Crystal & System & Method & Remark & Result \\
\hline
AbC BcA parallel bilayer of CdI$_{2}$-structured ZnBr$_{2}$ & stacking listed bottom to top, anions in uppercase & r2SCAN+rVV10 & not checked against measurements & VBM vs. upper vacuum level (at 0.24 of Γ→M) -7.322 eV; share of the VBM partial charge density in layer 1 from the bottom 50 %; share of the VBM partial charge density in layer 2 from the bottom 50 %; CB edge position (M point) vs. top vacuum level -3.478 eV; contribution of layer 1 from the bottom to the conduction band minimum 50 %; contribution of layer 2 from the bottom to the conduction band minimum 50 % \\
loss of one H atom from adsorbed H$_{2}$O to the Ir(211) surface, leaving OH* and H*, at an oxygen precoverage of 9.1 atoms per nm² & A = 1.09 nm² & harmonic transition-state theory on r2SCAN+rVV10//rev-vdW-DF2 & the same calculation in rev-vdW-DF2 missed its lab check on clean surfaces' barriers; the layer rearranges into a lower form than its reference; the layer rearranges into a higher form than its reference, and a lower one may exist; the layer has a lower arrangement that the search missed; the search may have missed a lower arrangement of the layer & log10 of the reverse rate coefficient in s⁻¹ per surface site at 300 °C, for unit coverages of the reacting species 6.7 \\